Computed values

Calculations on an As dangling bond (backed by one Al, one Ga and one In) with added S near the interface of Al₂O₃ on As-terminated In₀.₅Ga₀.₅As(001) (0.8 Å from interface 2 on the In₀.₅Ga₀.₅As side, bottom As-terminated In₀.₅Ga₀.₅As(001) surface in contact with Al₂O₃) with HSE06 (remark: one site in one model; the passivant also bonds to other atoms) yield a net spin magnetic moment in charge state +1 of 0.00 μB, a closest-neighbor bond length of the S atom, to As, charge state +1 of 2.277 Å and an intrinsic atomic orbital (IAO) partial charge of S in charge state +1 of -0.39 e.
With LDA, we obtain for Zr-site co-substituted SrZrO₃ perovskite (1 Mg + 2 Ta, 8-f.u. cell) (lowest-energy configuration found, zero stress, SG P-1, pseudocubic a ≤ b ≤ c, single-domain, 0 K, strain held fixed) (remark: the same calculation in r2SCAN+rVV10 missed its lab check) an avg. static dielectric constant κ of 35.9, a zero-frequency relative permittivity along a of 35.4, a static dielectric constant along b of 38.2 and a static dielectric constant along c of 34.1.
Calculations on an ordered alloy with Mn on 1 of 8 Ga sites in GaAs (F-43m) (neutral Ga7MnAs8 cell of symmetry F-43m, in shear on (111) along [11-2], other stresses relaxed) with r²SCAN yield a ΔV/V_0 at shear strain γ = 1.4% of 0.0 %, a ΔV/V_0 at shear strain γ = 3.5% of 0.0 %, a ΔV/V_0 at shear strain γ = 7% of -0.1 %, a ΔV/V_0 at shear strain γ = 10.5% of -0.3 %, a ΔV/V_0 at shear strain γ = 14% of -0.5 % and a ΔV/V_0 at shear strain γ = 17.5% of -0.8 %.
Calculations on an O atom (bonded to 4 Zn; 3.87 Å from the defect) at interstitial H (charge +1; as a hydroxyl; nearest metals Zn at 2.3 Å, Zn at 2.4 Å, In at 2.6 Å, In at 2.8 Å and In at 2.9 Å) in amorphous indium zinc oxide with an atomic In:Zn ratio of 1:3 with r²SCAN (remark: such values missed their lab check; a learned potential made the glass) yield an electric quadrupole coupling constant C_Q of the O-17 nucleus of 3.45 MHz and an EFG asymmetry parameter η of 0.49.
Calculations on Ge–Se bond cleavage in GeH₂(OH)-SeGeH₃ (a cluster model of GeSe) by OH⁻ in aqueous solution (explicit solvation by 3 extra waters, 1 molar etchant, direct channel, not via an adduct) with PBE0-D3(BJ)/SMD//B3LYP-D4 (remark: this method missed its lab check) yield a Δ‡G at 25 °C (greatest increase from the reactants or any preceding local minimum) of 38.5 kJ/mol and a log10 of the Eyring rate constant per bond (s⁻¹) at 25 °C and 1 M etchant of 6.0.
Calculations on a bilayer of PtSSe (Se-Pt-S from the bottom) on PtSSe (S-Pt-Se from the bottom) in AbC AcB stacking (atomic planes listed from the bottom, A/B/C for anions and a/b/c for cations) with rev-vdW-DF2 (remark: not checked against measurements; sensitive to the choice of valence shells) yield a van der Waals gap (distance between facing atomic planes) of 2.937 Å.
With r2SCAN+rVV10 with PBEsol's Born charges and ε∞, we obtain for perovskite BaTiO3 with 4 Na for Ba and 4 Ta for Ti in 8 formula units (one quasi-random cell, stress-free, space group Cc, pseudocubic axes a ≤ b ≤ c, single domain at 0 K and fixed strain) (remark: this method missed its lab check; seems to include a switch that may be irreversible; the cell is polar, so this may be a frozen ferroelectric's response) an a-axis large-signal dielectric constant κ for a ±1 MV/cm field swing of 115, an a-axis polarisation induced by a field of 1 MV/cm in the less polarisable sense of 8.25 μC/cm2 and a stored energy density ∫E dP from 0 to 1 MV/cm along a, in the stiffer sense of 3.74 J/cm³.
Calculations on the reaction SiH3N(CH3)2* → N(CH3)2* + SiH3* on Ru/Si-terminated CsCl-type RuSi(110) precovered with 6.2 CO per nm² (A = 0.97 nm²) with optB88-vdW//rev-vdW-DF2 (remark: the same calculation in rev-vdW-DF2 missed its lab check on clean surfaces' barriers; the surface itself rearranges; no saddle was found on the path) yield a highest energy on the proposed pathway, relative to the vapor-phase reactant of -0.79 eV and a gas-referenced peak energy of the proposed pathway relative to that on the bare surface of 0.13 eV.
Calculations on the Ni interstitial adjacent to a substitutional Se dopant in elemental silicon (global-minimum configuration found for each charge state) with HSE06 yield a charge-state transition level (+1/+2) referenced to the VBM of 0.46 eV, a pressure derivative of the (+2/+1) level position above the valence-band maximum of -5 meV/GPa and a pressure coefficient of the depth of the (+2/+1) charge transition level below the conduction band edge of -13 meV/GPa.
Calculations on S bound to the Pt vacancy in platinum dialuminide (Fm-3m) with r²SCAN (remark: not checked against measurements; the lowest interstitial has a host atom off its site, which may take a high barrier to reach; in the undisturbed crystal it would dissolve less, bind to vacancies much more strongly and perhaps move faster) yield a log₁₀ c_v for 50% S trapping at 100 °C (c_v in vacancies per host atom) of -33.1, a log₁₀ c_v for 50% S trapping at 400 °C (c_v in vacancies per host atom) of -18.4 and a log₁₀ c_v for 50% S trapping at 800 °C (c_v in vacancies per host atom) of -11.5.
With PBEsol on HSE06 geometries, we obtain for a native O interstitial adjacent to Zr substituting for Hf in monoclinic hafnium dioxide (charge +1, spin 1/2, about C1 symmetry, nucleus: Hf with 8 O at 2.06 to 2.58 Å, 2.58 Å from the atom with the most spin) (remark: this charge is never the stable one; the isotropic part lacks core polarization) a ¹⁷⁷Hf Fermi contact hyperfine interaction of -3.84 MHz and an axial part (A∥ − A_iso)/2 of the ¹⁷⁷Hf hyperfine tensor of -0.13 MHz.
With PBE0-D3(BJ)//ωB97X-D3(BJ), we obtain for the gas-phase abstraction Ti(CH3CH(CH3)O)4 + CH3 → Ti(CH3CH(CH3)O)3(CH3C(CH3)O) + CH4 (remark: the same calculation in ωB97M-V missed its lab check on activation energies) an enthalpy of the doublet transition state relative to the separated reactants at 298 K of 9.3 kJ/mol.
With HSE06 on r2SCAN geometries, we obtain for a Zn atom (bonded to 3 O and 1 H; to 4 O without the defect; 1.67 Å from the defect) at an O vacancy holding two H (charge +2; as one H on metal and a hydroxyl; the missing O was bonded to 1 Ga and 3 Zn; nearest metals Zn at 1.9 Å, Zn at 2.0 Å, Zn at 2.3 Å, Ga at 3.1 Å and Zn at 3.4 Å) in amorphous phase of In-Ga-Zn-O with 2:1:3 cation stoichiometry (remark: such values missed their lab check; a learned potential made the glass) a ⁶⁷Zn quadrupolar coupling constant C_Q of 11.8 MHz.
Calculations on the ligand transfer O* + SiF4 → O-SiF3* + F*, which hands F to a top Sn atom (originally bonded to 5 O) on bare rutile SnO2(110) (1.29 nm² cell) with HSE06-D3(BJ)//r2SCAN+rVV10 (remark: not checked against measurements; sensitive to the slab's thickness) yield an E_ads of the reactant prior to reaction (more negative = stronger binding) of -0.90 eV, a reaction energy ΔE_r from the isolated reactants to the product of -1.84 eV and a best-site reaction energy, ΔE_r, with the separated reactants as the zero of energy of -1.87 eV.
Calculations on the F interstitial in B1 lead(II) selenide (using elemental reference phases for the atomic chemical potentials) with r2SCAN+rVV10 with HSE06 band edges (remark: a lower state may be missing; not checked against measurements) yield a ΔH_f (E_F = E_VBM + E_g/2) of -2.66 eV and a lowest-formation-energy charge state at midgap of -1 e.
Calculations on Mg diffusion along the Σ11 (113)[1-10] symmetric tilt grain boundary in fcc Rh with r²SCAN (remark: this method missed its lab check) yield an energy of Mg in the substitutional position above its ground-state configuration there of 0.00 eV and a substitutional magnesium–rhodium vacancy pair energy relative to the most stable magnesium state there of 1.09 eV.
Calculations on the boundary in a bicrystal of WC-type TaN twinned on (40-43) with PBEsol + Landauer transport (remark: the same calculation in r2SCAN missed its lab check on pure metals' clean boundaries; a lower structure may exist; sensitive to the cell, as the crystal has few channels) yield an ASR (area-specific resistance) of 70.3 fΩ m², a mean electron reflection probability of 74.7 % and a Landauer conductance divided by cross-sectional area of 0.01063 ×10¹⁵ S/m².
With B3LYP-D4/C-PCM, we obtain for TS3 for H2O-mediated Ge-O bond rupture in Ge(OH)-OGeOH, a cluster representing GeO, in aqueous solution (3 further explicit waters, in pure water, associative path; at this point: Ge-O forms and Ge-O breaks) a distance between the central Ge and the leaving O of 2.219 Å, an unsigned wavenumber of the imaginary mode of 41 cm^-1, a length of the forming Ge–O bond of 3.019 Å and an angle between the forming bond and the leaving-group bond of 171 degrees.
Calculations on Cl trapped at a vacancy of C in Mo2C (Pbcn) with r2SCAN+rVV10 on rescaled r2SCAN geometries (remark: not checked against measurements; the lowest interstitial has a host atom off its site, which may take a high barrier to reach; in the undisturbed crystal it would dissolve less, bind to vacancies more strongly and perhaps move faster) yield a log₁₀ c_v for 50% Cl trapping at 100 °C (c_v in vacancies per host atom) of -19.8, a log₁₀ c_v for 50% Cl trapping at 400 °C (c_v in vacancies per host atom) of -11.1 and a log₁₀ c_v for 50% Cl trapping at 800 °C (c_v in vacancies per host atom) of -7.0.
With HSE06, we obtain for interstitial O near the interface of SiO₂ on the polar faces of 4H-SiC (SiO₂/4H-SiC interface 2 (C face, (000-1)), 4.9 Å into the 4H-SiC, bonded to 1 C and 2 Si for q = +2, to 3 Si for q = -2) (remark: one site in one model; this method missed its lab check) an effective Hubbard correlation energy U of the defect at charge +1 of 0.41 eV, an effective Hubbard correlation energy U of the defect at charge 0 of 3.28 eV and an effective Hubbard correlation energy U of the defect at charge -1 of -1.25 eV.
Calculations on an ordered monolayer of the amine C10H6F17N (R-NH2 → RNH2*, R = 1H,1H,2H,2H-perfluorodecyl) on bare tetragonal SrTiO3(001), SrO-ended (Γ = 1.65 molecules nm⁻², 1/cell) with rev-vdW-DF2 yield a number of gauche defects in the chains of 1 per cell, an average number of bonds between adsorbate and surface, N_b of 2 per molecule, an adsorbate–surface N–Sr bond length of 2.72 Å and an adsorbate–surface F–Sr bond length of 2.98 Å.
Calculations on SiH₄* on Mo(110) at an acac precoverage of 2.3 nm⁻² (1.75 nm² cell, acac: acetylacetonate) with r2SCAN+rVV10//rev-vdW-DF2 (remark: the same calculation in rev-vdW-DF2 missed its lab check on clean surfaces; an adsorbed state may be short-lived; it may split as it lands; the layer has a lower arrangement that the search missed) yield an adsorption energy ΔE_ads (exothermic negative) of -2.66 eV.
Calculations on an O atom (bonded to 3 Ga; 2.87 Å from the defect) at an O vacancy (charge +2; the missing O was bonded to 2 Ga and 1 Zn; nearest metals Ga at 2.0 Å, Ga at 2.1 Å, Zn at 2.5 Å, Ga at 3.6 Å and Zn at 3.7 Å) in amorphous gallium zinc oxide with an atomic Ga:Zn ratio of 5:1 with LAK on r2SCAN geometries (remark: such values missed their lab check; a learned potential made the glass) yield an electric quadrupole coupling constant C_Q of the O-17 nucleus of 4.37 MHz.
With ωB97X-D3(BJ), we obtain for the vapor-phase conversion of RuCl₄ to Ru(CH₃CH(CH₃)O)Cl₃ by protonolysis with CH₃CH(CH₃)OH (byproduct HCl) a length of the hydrogen–oxygen bond that reacts in the second reactant of 0.96 Å and a Mayer bond order of the reacting H-O bond in the second reactant of 0.98.